DFT results

ScTi4B6C2 (R-3m) was studied in r2SCAN meta-GGA, where its magnetization M equals 0.00 μB per atom.
Within r2SCAN meta-GGA, Hf3N4Sc (R-3m, No. 166) is found to have a calculated energy band gap of 0.00 eV.
Bi2Sb2Sn (P3m1, No. 156) (spin-restricted) was studied in r2SCAN+rVV10, where its volume per atom equals 31.4 A^3/atom.
InMoS2 (R-3m) was studied in r2SCAN+rVV10, where its mass density equals 5.60 g/cm3, its cohesion energy equals 4.41 eV atom⁻¹ and its density of states at the Fermi level equals 0.211 per eV per atom.
Al3Co3Si4 (Im-3m, No. 229) was studied in r2SCAN meta-GGA, where its enthalpy of formation equals -0.35 eV atom⁻¹.
Within GGA-PBEsol, Ca3KN12 (P6/mmm, No. 191) is found to have a mass density of 2.59 g/cm3, an energy above the convex hull of competing phases of -7 meV atom⁻¹ and a density of states at the Fermi level of 0.47 per eV per atom.
Within r2SCAN+D4, Cu2Te (P-3m1, No. 164) is found to have a volume per atom of 17.5 A^3/atom.
OsRuW (Cmcm, No. 63) (spin-restricted) was studied in r2SCAN meta-GGA, where its calculated energy band gap equals 0.00 eV.
GaNbSi (Fdd2, No. 43) was studied in r2SCAN+D4, where its magnetization M equals 0.00 μB per atom.
Within r2SCAN meta-GGA, Fe3RbTe3 (P2_1/m, No. 11) is found to have a mass density of 5.75 g/cm3 and a cohesion energy of 3.40 eV atom⁻¹.
Within r2SCAN meta-GGA, Sr2RhCd (Fm-3m) is found to have a K0 of 41 GPa.
Li5Mg5Ga2 (C2/m) was studied in r2SCAN, from the optical spectrum, where its free-carrier plasma frequency ωp equals 4.81 eV.